| Formula | Symmetry | System | Theory | Remark | Result |
|---|---|---|---|---|---|
| TiN (titanium(III) nitride) | Fm-3m | iron at the titanium position, chemical-potential range limited by precipitation of the pure elements or by vacancies forming spontaneously, without other compounds as competing phases | RPBE on r2SCAN geometries | not checked against measurements | solution energy of Fe under Ti-rich conditions, relative to bulk Fe 2.61 eV; solution energy of Fe under N-rich conditions, relative to bulk Fe 0.85 eV |
| extra Cu atom in OSG (SiCOH) with a CH3:Si ratio of 1:3 | - | total charge -1, EF halfway between the band edges, sample mean over cells with the metal at each cell's lowest-energy site | HSE06 on r2SCAN geometries | not checked against measurements; the glass is a bond-switching model | E_sol vs. isolated Cu atom 1.32 eV |